Calculated properties

IrPTe (P2$_1$3), neutral phosphorus-on-iridium antisite defect (PIr), supercell of 24 atoms by OFR2 => theoretical width of the largest electronic gap close to E$_F$ 0.265 eV, theoretical E$_{gap}$ (HOMO-LUMO) 0.000 eV
CoAl5 (P-3m1), Pb substituting for Al (site 2 of 3), 1 in 20 by r²SCAN (remark: doubtful) => substitutional energy 2.34 eV
NbNi$_2$ (P6$_3$/mmc) by r²SCAN => lattice parameter a 4.762 Å, c-axis length 7.751 Å, mass per unit volume 9.177 g/cc, mean nearest-neighbor separation 2.486 Å, smallest interatomic separation 2.356 Å
Al7P5As2 (R3m) by r²SCAN => lattice parameter a 3.914 Å, c-axis length 67.11 Å
Ag2MnSnBr6 (R-3) by DD-r2SCANH => maximum atom-resolved spin moment 4.551 Bohr magnetons
BaSrZnSeO6 (F-43m) by BLYP+D3(BJ) => V/N 12.9 Å³ per atom
Ge$_2$SbSe$_3$ (P$\bar{1}$) by TM => density of electronic states g(E) within roughly 0.4 eV on either side of the Fermi level 0.231 states/eV per atom
InGa$_5$Bi$_6$ (C2/m) by MACE-MPA-0 (machine-learned potential) => enthalpy of formation 0.07 eV per atom
Ti$_3$VC$_3$ (Cmcm) by GGA-PBEsol => density of electronic states g(E) within roughly 0.4 eV on either side of the Fermi level 0.454 states/eV per atom, Hill shear modulus 137.4 GPa, VRH Young's modulus 341.4 GPa, ν$_{VRH}$ 0.243, speed of sound (longitudinal, polycrystalline) 8.964 km s⁻¹, polycrystalline shear wave velocity 5.225 km s⁻¹
Sc$_3$InCr$_2$O$_{12}$ (Amm2) by PET-MAD-S 1.6 (machine-learned potential) => polycrystalline shear wave velocity 3.575 km s⁻¹, Debye characteristic temperature from elastic data 525.9 K
BaAgIn$_6$ (P4/mmm), palladium substituting for silver (PdAg), 1/4 substitution by r2SCAN+D3(BJ)-ATM => density of electronic states g(E) within roughly 0.4 eV on either side of the Fermi level 0.321 states/eV per atom
Sc2Ga3AlN6 (C2/m) by r2SCAN+SOC => theoretical E$_g$^dir 2.196 eV
tistarite (Ti$_2$O$_3$), gold substituting for titanium (AuTi), Au doping level: 3.57% by HSE (remark: doubtful: the cell isn't fully relaxed) => density of electronic states g(E) within roughly 0.4 eV on either side of the Fermi level 0.143 states/eV per atom
Y$_6$As$_5$S (C2/m), neutral yttrium vacancy (VY) (site 2 of 2), 36-atom cell, chemical potentials of the pure elements by SevenNet-0 (machine-learned potential) => formation energy 3.78 eV
FrKAg$_2$Te$_2$ (P$\bar{3}$m1), bismuth substituting for tellurium (BiTe), 1/8 substitution by SCAN (remark: doubtful: the moment doesn't fit the electron count, so bands are partly filled on this k-mesh) => total magnetization of the cell 0.537 Bohr magnetons, maximum atom-resolved spin moment 0.113 Bohr magnetons
Li$_2$CdGe (Fm$\bar{3}$m), neutral lithium vacancy (VLi), 32-atom cell, chemical potentials of the pure elements by GGA-PBEsol (remark: doubtful) => formation energy 0.97 eV
Li$_2$TlI$_3$ (P$\bar{4}$m2) by GGA-PBEsol => bulk modulus K 18 GPa
VCo$_2$Si$_3$ (R3m) by GGA-PBEsol => density of electronic states g(E) within roughly 0.2 eV on either side of the Fermi level 0.458 states/eV per atom, Hill shear modulus 85.07 GPa, VRH Young's modulus 223.1 GPa, stiffness matrix element C11 303.6 GPa, stiffness matrix element C12 150.9 GPa, stiffness matrix element C13 132.7 GPa
In4Ga3P3Sb4 (P1), Mg substituting for In (site 2 of 4), 1 in 8 by vdW-DF2 (remark: doubtful: it includes the strain energy of another functional's geometry) => substitutional energy -0.48 eV
TiMo$_2$Al$_2$ (100) surface (P4/mbm), 10.1 Å thick layer by GGA-PBEsol => density of electronic states g(E) within roughly 0.2 eV on either side of the Fermi level 0.728 states/eV per atom
ordered PdSe$_{0.25}$S$_{1.75}$ (P3m1) by HSE06+D3(BJ) => density of electronic states g(E) within roughly 0.4 eV on either side of the Fermi level 0.208 states/eV per atom
GaAlSe$_3$ (R3c) by r²SCAN => theoretical E$_g$^dir 0.875 eV
In$_4$GaP$_4$Sb (010) surface (Imm2), 8.4 Å thick layer by HISS+SOC => EA 3.83 eV
Li2CaAg2As2 (R-3m), (10-11) surface, 11.2 Å film by LDA (remark: doubtful: the gap is so narrow that the bands may be crossed or inverted) => theoretical E$_g$^dir 0.104 eV
Cu$_2$CoTi$_3$S$_8$ (R$\bar{3}$m), bromine substituting for sulfur (BrS) (next to 1 Cu and 3 Ti), 1/16 substitution by r2SCAN+rVV10 (remark: doubtful: it includes the strain energy of another functional's geometry) => substitutional energy 0.24 eV
W$_6$Ag (10$\bar{1}$0) surface (R$\bar{3}$), 6.9 Å thick layer by HISS => density of electronic states g(E) within roughly 0.2 eV on either side of the Fermi level 0.588 states/eV per atom
BaMg$_2$Sb$_2$ (I4/mmm) by r²SCAN => lattice parameter a 4.573 Å, c-axis length 14.81 Å
Ni$_6$AgS$_8$ (R$\bar{3}$), chlorine substituting for sulfur (ClS) (next to 1 Ag and 3 Ni), 1/16 substitution by r²SCAN => substitutional energy -0.04 eV
La$_2$Zn$_4$SnGe$_3$ (P$\bar{4}$m2), neutral germanium vacancy (VGe) (5-fold site), 30-atom cell, chemical potentials of the pure elements by rev-vdW-DF2 (remark: doubtful: it includes the strain energy of another functional's geometry) => formation energy -0.07 eV
W3Mo2S5Se5 (Cm), neutral S vacancy (site 1 of 5), 30-atom cell, from the pure elements by rev-vdW-DF2 => formation energy 3.45 eV
FePtCu (Imm2), (110) surface, 8.6 Å film by GGA-PBEsol => density of electronic states g(E) within roughly 0.2 eV on either side of the Fermi level 0.640 states/eV per atom, spin polarisation in the vicinity of the Fermi level -46.45 %, maximum atom-resolved spin moment 3.002 Bohr magnetons
Pt$_2$Pd$_2$Ni$_5$ (C2/m) by HSE => theoretical band-gap energy 0.00 eV